| crystal | symmetry | functional | result |
|---|---|---|---|
| Ni9VMg2 | P4/mmm, #123 | r²SCAN | elastic constant (C11) 248 GPa; elastic constant (C12) 137 GPa; elastic constant (C13) 138 GPa; elastic constant (C33) 242 GPa; elastic constant (C44) 128 GPa; elastic constant (C66) 136 GPa |
| PtPd5Mn4 | C2/m, #12 | r²SCAN | elastic constant (C44) 92.6 GPa; elastic constant (C55) 50.4 GPa; elastic constant (C66) 83.9 GPa; elastic constant (C15) 24.2 GPa; elastic constant (C25) 13.8 GPa; elastic constant (C35) -26.2 GPa |